{"compound": "Fm-3m HgF2 (111)/Fm-3m CaO (100)", "method": "r2SCAN+rVV10", "work of separation [J/m²]": 1.17, "shortest distance across [Å]": 2.26, "interface dipole [eV]": 1.77}